Bi$_{3}$SbAs$_{2}$Se$_{3}$Te$_{6}$, two-dimensional crystal | revTPSS (remark: doubtful: it includes the strain energy of another functional's geometry) | energy of mixing from BiSbSeTe2 and BiAsSeTe2 as such sheets 7.833 meV/atom